First-principles data

Crystal  System  Method  Remark  Ru 3d5/2 core-level binding energy relative to EF (calibrated against one experimental peak) [eV]  Ru 3d5/2 relative binding energy (substrate line set to zero) [eV]
adsorbate-free Ru (0001) facet  surface Ru atom (bonded to 9 Ru, and to Si of the adsorbate; level with the adsorbate-free surface's top heavy atom) beside reacted SiMe3Cl (split into C3H9Si (on Ru) and Cl (on Ru)), areal coverage of 0.99 per square nanometer  RPBE ΔSCF on r2SCAN+rVV10 geometries  its lab check passed, but had no case like this; other products may be lower  279.57  -0.43